DFT results

[r2SCAN+rVV10] monoclinic In3GaSe4 (No. 8), two-dimensional (2D) nanosheet, 1 layer (remark: doubtful: it includes the strain energy of another functional's geometry): formation energy = -0.59 eV/atom
[r2SCAN+SOC] tetragonal LaIr4Ge6 (No. 121): formation energy = -0.51 eV/atom
[r2SCAN+D3(BJ)-ATM] monoclinic PdNb2S4Se2 (No. 12): formation energy = -0.97 eV/atom
[DFT-r2SCAN] rhombohedral GeCr2VSe6 (No. 146) (remark: doubtful: it includes the strain energy of another functional's geometry): formation energy = -0.64 eV/atom
[MACE-MPA-0 (machine-learned potential)] monoclinic Nb4Co3Ir (No. 6): formation energy = -0.20 eV/atom
[mBEEF] monoclinic Al5P3As2 (No. 8) (remark: doubtful: it includes the strain energy of another functional's geometry): formation energy = -0.73 eV/atom
[DFT (LDA)] RuAg2S2F4 (C2/m): formation energy = -1.24 eV/atom
[r2SCAN+SOC] W3MoC4 (Imm2) (remark: doubtful: it includes the strain energy of another functional's geometry): formation energy = -0.21 eV/atom
[WC] trigonal Na2Nb2Se3S (No. 156) (remark: doubtful: it includes the strain energy of another functional's geometry): formation energy = -1.12 eV/atom
[r2SCAN+rVV10] orthorhombic CoSeBr (No. 59), two-dimensional (2D) nanosheet, 1 layer: formation energy = -0.46 eV/atom
[MS-PBEl] Sr3SiO5 (P4/ncc) (remark: doubtful: it includes the strain energy of another functional's geometry): formation energy = -2.92 eV/atom
[SevenNet-l3i5 (machine-learned potential)] orthorhombic K2HfHF5 (No. 38): formation energy = -2.89 eV/atom